CdInAsS (R3m), (11-20) surface, 8.5 Å film by HISS => theoretical band gap 2.34 eV
MoN2 (P-6m2) by vdW-DF3-opt1 => theoretical band gap 0.97 eV
CaMgO<sub>2</sub> (calcium magnesium oxide), thin (010)-oriented layer, ~9 Å thick by r²SCAN => theoretical band gap 3.66 eV
IrPd<sub>3</sub>As<sub>8</sub>(0001) surface (#148), slab thickness = 3.5 Å by HSE06 => theoretical band gap 0.00 eV
Sc<sub>5</sub>Pd<sub>4</sub>Zn(110) surface (#123), slab thickness = 6.9 Å by optPBE-vdW => theoretical band gap 0.00 eV
V6Mo (C2/m), (100) surface, 4.4 Å film by r²SCAN => theoretical band gap 0.00 eV
ScTeSe<sub>4</sub> (#12), 2D slab, layer count 1 by r2SCAN+rVV10 => theoretical band gap 0.00 eV
BaGdO<sub>2</sub> (#166) by MS1 => theoretical band gap 0.00 eV
BaSrCdAs<sub>2</sub>(100) surface (#36), slab thickness = 6.7 Å by r2SCAN+D3(BJ)-ATM => theoretical band gap 0.72 eV
V<sub>2</sub>CAs<sub>2</sub> (#166), 2D slab, layer count 1 by LDA => theoretical band gap 0.00 eV
TaPt<sub>2</sub>(001) surface (#71), slab thickness = 12.7 Å by r²SCAN => theoretical band gap 0.00 eV
CuZn<sub>2</sub>P<sub>2</sub>O<sub>8</sub> (#2) by HSE06 => theoretical band gap 3.88 eV
MnAl (manganese aluminum) (#221), (110) facet, slab thickness = 14.4 Å by optB86b-vdW => theoretical band gap 0.00 eV
Mg<sub>2</sub>Nb<sub>2</sub>O<sub>7</sub> (#12) by HSE06 => theoretical band gap 5.13 eV
Ta<sub>2</sub>Nb (#139) by HSE06 => theoretical band gap 0.00 eV
Bi<sub>2</sub>Te<sub>2</sub>Se (#11) by LDA => theoretical band gap 0.32 eV; vs expt.: Bi2Te2Se (R-3m): band gap 0.3 eV (n-type)
Cd<sub>4</sub>Hg<sub>6</sub>Se<sub>4</sub>Te<sub>5</sub>S (#6) by GGA-PBEsol => theoretical band gap 0.00 eV
PtAu<sub>5</sub>(010) surface (#65), slab thickness = 17.9 Å by HSE03 => theoretical band gap 0.00 eV
Sc<sub>3</sub>Ru<sub>2</sub>Au(110) surface (#123), slab thickness = 9.2 Å by r2SCAN+SOC => theoretical band gap 0.00 eV
Ba<sub>4</sub>P<sub>2</sub>O(110) surface (#64), slab thickness = 6.5 Å by HISS+SOC => theoretical band gap 1.39 eV
In<sub>3</sub>Al<sub>2</sub>As<sub>4</sub>Sb(100) surface (#44), slab thickness = 8.5 Å by WC => theoretical band gap 0.98 eV
Zn4S3Te (R3m), (11-20) surface, 7.8 Å film by HSE12s+SOC => theoretical band gap 2.75 eV
SrNiSi2 (R-3m), (10-10) surface, 6.7 Å film by HSE06 => theoretical band gap 0.00 eV
AgIBr<sub>2</sub>(100) surface (#12), slab thickness = 14.7 Å by LDA (VWN) => theoretical band gap 0.30 eV
MgCd<sub>2</sub>Zn<sub>2</sub>S<sub>5</sub> (#44) by r²SCAN => theoretical band gap 2.18 eV
BaAg<sub>3</sub>Sb<sub>2</sub>(110) surface (#12), slab thickness = 13.2 Å by SCAN+rVV10 => theoretical band gap 0.00 eV
AlIn2GaN4 (I-4) by r2SCANh => theoretical band gap 2.00 eV
FeBi<sub>2</sub>F<sub>8</sub>(010) surface (#12), slab thickness = 11.0 Å by HSE06 => theoretical band gap 3.05 eV
Co3RhAs4S4 (R3) by HSE06 => theoretical band gap 1.71 eV
KAg2 (P63/mmc), (10-10) surface, 14.9 Å film by HSE06 => theoretical band gap 0.00 eV
Ga3NP2 (I-4m2), (100) surface, 3.6 Å film by r²SCAN => theoretical band gap 1.34 eV
Ti<sub>3</sub>W<sub>2</sub>Zn(110) surface (#123), slab thickness = 6.7 Å by HSEsol => theoretical band gap 0.00 eV